DFT results

TiO2 (anatase, 16 f.u.) with Ba on 1 of the Ti sites and 2 H in interstitial positions, lowest arrangement found, stress-free, space group C2, the ideal anatase cell's axes a ≤ b
functional: DFT (LDA)
remark: the same calculation in PBEsol on the r2SCAN+rVV10 structure missed its lab check
optical dielectric constant along the a axis: 6.37
electronic dielectric constant ε∞ along b: 6.37
high-frequency relative permittivity parallel to the c axis: 5.88

perovskite CaTiO3 with 1 Hf for Ti in 8 formula units, stress-free, space group P1, pseudocubic axes a ≤ b ≤ c
functional: PBEsol on r2SCAN+rVV10 geometries
remark: this method missed its lab check
optical dielectric constant along the a axis: 5.90
electronic dielectric constant ε∞ along b: 5.91
high-frequency relative permittivity parallel to the c axis: 5.87